With r²SCAN+rVV10, we obtain for Sc₃InN₂ (space group P6₃/mmc, no. 194) a shear elastic modulus of 95 GPa and a Young's modulus of 230 GPa.

With DFT-r2SCAN, we obtain for Th4Si3S (space group I4/mmm) a shear elastic modulus of 53 GPa and a Young's modulus of 134 GPa.

With r²SCAN+rVV10, we obtain for Zn₄TeSe₃ (space group Pmm2, no. 25) a shear elastic modulus of 28 GPa and a Young's modulus of 74 GPa.

Calculations on SrTi₇Al₂₄ (space group P4/mmm, no. 123) with DFT-r2SCAN yield a shear elastic modulus of 78 GPa and a Young's modulus of 187 GPa.

With r²SCAN+rVV10, we obtain for TiGe₂O₆ (space group C2/c, no. 15) a shear elastic modulus of 54 GPa and a Young's modulus of 138 GPa.

With DFT-r2SCAN, we obtain for Ag₃TeS (space group P1̄, no. 2) a shear elastic modulus of 9 GPa and a Young's modulus of 25 GPa.

With DFT-r2SCAN, we obtain for Sc₃Sb₂Se (space group Immm, no. 71) a shear elastic modulus of 46 GPa and a Young's modulus of 115 GPa.

With r²SCAN+rVV10, we obtain for Sr₃Ag₂Au₃ (space group Cmcm, no. 63) a shear elastic modulus of 21 GPa and a Young's modulus of 55 GPa.

Calculations on FeSbTe (space group P21/c) with r²SCAN+rVV10 yield a shear elastic modulus of 86 GPa and a Young's modulus of 204 GPa.

Calculations on SrInAlSe4 (space group P4/nbm) with r²SCAN+rVV10 yield a shear elastic modulus of 19 GPa and a Young's modulus of 48 GPa.

Calculations on PbNi₇B₁₆O₃₂ (space group C2, no. 5) with r²SCAN+U yield a shear elastic modulus of 93 GPa and a Young's modulus of 239 GPa.

With r²SCAN+D4, we obtain for Sb₄TeS₂ (space group R3̄m, no. 166) a shear elastic modulus of 19 GPa and a Young's modulus of 49 GPa.